{"compound": "amorphous InGaZnO4", "system": "O atom (bonded to 1 In and 2 Ga; to 1 In, 2 Ga and 1 Zn without the defect; 2.89 Å from the defect) at an O vacancy holding one H (charge +1; as H on metal; the missing O was bonded to 1 In, 1 Ga and 2 Zn; nearest metals Ga at 1.9 Å, In at 2.3 Å, Zn at 2.6 Å, Zn at 3.1 Å and In at 3.6 Å)", "method": "LAK on r2SCAN geometries", "remark": "such values missed their lab check; a learned potential made the glass; includes a lasting rearrangement of the glass", "oxygen-17 quadrupolar coupling C_Q [MHz]": 4.94}